gas-phase dissociative electron attachment e⁻ + MoCl4(NMe2) → MoCl4 + NMe2⁻
functional: ωB97M-V//ωB97X-D3(BJ)
remark: not checked against measurements
thermochemical threshold at 0 K: 1.17 eV

gas-phase dissociative electron attachment e⁻ + AlH2(SMe) → AlH(SMe)⁻ + H
functional: B2GP-PLYP-D3(BJ)//ωB97X-D3(BJ)
remark: not checked against measurements
thermochemical threshold at 0 K: 2.07 eV

the gas-phase dissociative ionization e⁻ + C2F5CH2OH → CF3CF2CHOH⁺ + H + 2 e⁻, parent molecule: 2,2,3,3,3-pentafluoro-1-propanol
functional: B2GP-PLYP-D3(BJ)//ωB97X-D3(BJ)
remark: this method's mean absolute error is over its lab check's limit
thermochemical threshold at 0 K: 12.12 eV

gas-phase dissociative electron attachment e⁻ + c-C4F8 → c-C4F7⁻ + F, parent molecule: octafluorocyclobutane
functional: r2SCAN-D4//ωB97X-D3(BJ)
remark: not checked against measurements
thermochemical threshold at 0 K: 1.74 eV

gas-phase dissociative ionization e⁻ + SnMeI → SnMe⁺ + I + 2 e⁻
functional: CCSD(T)//ωB97X-D3(BJ)
remark: not checked against measurements
thermochemical threshold at 0 K: 9.52 eV

gas-phase electron-impact dissociative ionization e + ZrHF3 → ZrHF2⁺ + F + 2e
functional: r2SCAN-D4//ωB97X-D3(BJ)
remark: not checked against measurements
thermochemical threshold at 0 K: 14.51 eV

reaction SbH2Cl(g) + e⁻ → SbH2(g) + Cl⁻(g)
functional: r2SCAN-D4//ωB97X-D3(BJ)
remark: not checked against measurements
thermochemical threshold at 0 K: -0.37 eV

AsOCl⁻ + O dissociation channel of electron attachment to an isolated AsO2Cl molecule
functional: B2GP-PLYP-D3(BJ)//ωB97X-D3(BJ)
remark: not checked against measurements
thermochemical threshold at 0 K: 1.09 eV

gas-phase ion-pair formation e⁻ + SiH3(Me-amd) → SiH3⁺ + Me-amd⁻ + e⁻, Me-amd: N,N'-dimethylacetamidinato
functional: PBE0-D3(BJ)//ωB97X-D3(BJ)
remark: not checked against measurements
thermochemical threshold at 0 K: 10.37 eV

gas-phase dissociative electron attachment e⁻ + Ge(OEt)4 → Ge(OEt)3 + OEt⁻
functional: ωB97M-V//ωB97X-D3(BJ)
remark: not checked against measurements
thermochemical threshold at 0 K: 2.32 eV

the gas-phase dissociative electron attachment e⁻ + AuH → Au⁻ + H
functional: PBE0-D3(BJ)//ωB97X-D3(BJ)
remark: not checked against measurements
thermochemical threshold at 0 K: 0.89 eV

gas-phase dissociative ionization e⁻ + TaCl3(OEt) → TaCl3 + OEt⁺ (rearranged) + 2 e⁻
functional: B2GP-PLYP-D3(BJ)//ωB97X-D3(BJ)
remark: not checked against measurements; a ground state's spin is unsure
thermochemical threshold at 0 K: 10.96 eV

process V(SiH3)Cl3(g) + e⁻ → V(SiH3)Cl2(g) + Cl⁺(g) + 2e⁻
functional: ωB97M-V//ωB97X-D3(BJ)
remark: not checked against measurements
thermochemical threshold at 0 K: 16.32 eV

process CH2I2(g) + e⁻ → CH2I(g) + I⁺(g) + 2e⁻
functional: r2SCAN-D4//ωB97X-D3(BJ)
thermochemical threshold at 0 K: 12.36 eV

gas-phase dissociative electron attachment e⁻ + PH2(vinyl) → PH(vinyl) + H⁻
functional: PBE0-D3(BJ)//ωB97X-D3(BJ)
remark: not checked against measurements
thermochemical threshold at 0 K: 2.49 eV

the gas-phase dissociative ionization e⁻ + HfCl(NH2) → HfCl⁺ + NH2 + 2 e⁻
functional: CCSD(T)//ωB97X-D3(BJ)
remark: not checked against measurements; the spin-orbit correction may lower a closed shell slightly too much
thermochemical threshold at 0 K: 11.65 eV